Mn₂FeNi₉ (P3̄m1, #164) was studied in PBEsol, where its formation enthalpy equals -0.09 eV atom⁻¹.

TlInF₂ (Imma, #74) was studied in LDA, where its calculated bandgap energy equals 1.42 eV.

Mg₃TaN₃ (Cmcm, #63) (+2% biaxial strain in the (100) plane) was studied in MACE-MPA-0 (machine-learned potential) (remark: without LO-TO splitting), where its highest phonon wavenumber at q = 0 (without LO–TO splitting) equals 786 cm^-1.

Within r²SCAN, Hf₂TiNbN₄ (P2/m, #10) is found to have a cell volume per atom of 10.9 Å³ per atom.

BaSrAuSb (F4̄3m, #216) was studied in LDA (remark: without LO-TO splitting), where its highest phonon wavenumber at q = 0 (without LO–TO splitting) equals 113 cm^-1.

Within PBEsol, ordered Ba₀.₅Sr₀.₅Zn₂ (Imm2, #44) is found to have a room-temperature resistivity of 63.8 uOhm cm.

W₈NbMo (P1̄, #2) (-1.5% biaxial strain in the (001) plane) was studied in r²SCAN (remark: doubtful), where its near-Fermi-level density of states (DOS, window half-width ≈ 0.2 eV) equals 0.420 states/eV per atom.

YAgSeTe (R-3m) was studied in PBEsol (remark: without LO-TO splitting), where its highest phonon wavenumber at q = 0 (without LO–TO splitting) equals 199 cm^-1.

Within r2SCAN+D3(BJ), cadmium metastannate (P2₁/m, #11) (-1.5% uniaxial strain along [010]) is found to have an energy relative to the unstrained structure of 1.942 meV atom⁻¹ and a uniaxial stress (tension positive) of -2.814 GPa.

Within PET-OMAD-S (machine-learned potential), BaCdPb (P6₃/mmc, #194) (remark: doubtful: it relaxed to a cell whose proportions differ from the given one's by over 8%; without LO-TO splitting) is found to have a highest phonon wavenumber at q = 0 (without LO–TO splitting) of 124 cm^-1.

Within PBEsol, CdHgZn₂S₄ (Cm, #8) (-1.5% uniaxial strain along [010]) (remark: doubtful) is found to have a static dielectric constant κ of 11.5.

LaSnSbS₆ (P312, #149) was studied in HSE06, where its calculated bandgap energy equals 1.76 eV.

Within PET-OMAD-S (machine-learned potential), HgZn₃S₂Se₂ (P3m1, #156) (remark: without LO-TO splitting) is found to have a highest phonon wavenumber at q = 0 (without LO–TO splitting) of 326 cm^-1.

KCO₂H (Cmcm, #63) was studied in PBEsol, where its lattice parameter a equals 5.842 Å, its cell parameter along the b axis equals 6.786 Å, its unit cell dimension c equals 6.926 Å, its density equals 2.035 g/cm3 and its average nearest-neighbor distance equals 1.514 Å.

Within PBEsol, Pt₄Ag (I4/m, #87) (remark: without LO-TO splitting) is found to have a highest phonon wavenumber at q = 0 (without LO–TO splitting) of 195 cm^-1.

Sn2GePb5 (Cmm2) (+1% biaxial strain in the (001) plane) was studied in PET-OMAD-S (machine-learned potential) (remark: without LO-TO splitting), where its highest phonon wavenumber at q = 0 (without LO–TO splitting) equals 182 cm^-1.

Cd₄PbS₅ (I4/mmm, #139) was studied in rev-vdW-DF2 (remark: doubtful: it includes the strain energy of another functional's geometry), where its formation enthalpy equals -0.64 eV atom⁻¹.

Within HSE06+D3(BJ), ZrPt3S8 (P-3m1) (remark: without LO-TO splitting) is found to have a highest phonon wavenumber at q = 0 (without LO–TO splitting) of 364 cm^-1.

Within HSE06, ZrAl₇ (Fm3̄m, #225) is found to have a lowest zone-centre optic mode frequency (negative when imaginary) of 78.09 cm^-1.

Within PET-MAD-S 1.6 (machine-learned potential), Hf₂ZnGa (P4/mmm, #123) (remark: without LO-TO splitting) is found to have a highest phonon wavenumber at q = 0 (without LO–TO splitting) of 199 cm^-1.

Within SCAN, Ta₂Nb₂CN (Pm, #6) is found to have a near-Fermi-level density of states (DOS, window half-width ≈ 0.2 eV) of 0.395 states/eV per atom.

Within PBEsol, ordered Na₀.₅Rb₀.₅Au (P4/mmm, #123) is found to have a lowest zone-centre optic mode frequency (negative when imaginary) of 49.87 cm^-1.

Cd₂Mg₅S₇ (R3m, #160) was studied in PBEsol, where its cell volume per atom equals 23.2 Å³ per atom.

2H-tungsten ditelluride (+1.6% biaxial strain in the (0001) plane) was studied in r2SCAN+rVV10 (remark: without LO-TO splitting), where its highest phonon wavenumber at q = 0 (without LO–TO splitting) equals 244 cm^-1.

CaNi₄O₈ (R3̄m, #166) was studied in SevenNet-l3i5 (machine-learned potential) (remark: without LO-TO splitting), where its highest phonon wavenumber at q = 0 (without LO–TO splitting) equals 546 cm^-1.

Mg₂GeSiP₄ (I4̄, #82) was studied in r²SCAN, where its calculated bandgap energy equals 1.73 eV.

full-Heusler TiCo₂Ge (+2% biaxial strain in the (110) plane, other dimensions held) was studied in PET-OMat-S (machine-learned potential) (remark: without LO-TO splitting), where its highest phonon wavenumber at q = 0 (without LO–TO splitting) equals 236 cm^-1.

ScPdAgZn (F4̄3m, #216) was studied in HSE03+SOC, where its calculated bandgap energy equals 0.00 eV.

Within r²SCAN, ordered Cd₀.₅Hg₀.₅Se (Cm, #8) (+1.5% biaxial strain in the (001) plane) is found to have an energy relative to the unstrained structure of 2.289 meV atom⁻¹ and an average in-plane stress (tensile positive) of 0.830 GPa.

AsPO₂F₆ (P1̄, #2) (at 4 GPa) was studied in HSE06+D3(BJ), where its calculated minimum direct band gap equals 7.584 eV.

Within HISS, BaPdZn2Si (I4mm) is found to have a cell volume per atom of 20.8 Å³ per atom.

Within MACE-MPA-0 (machine-learned potential), AlYZn₄ (P6/mmm, #191) is found to have a formation enthalpy of -0.28 eV atom⁻¹.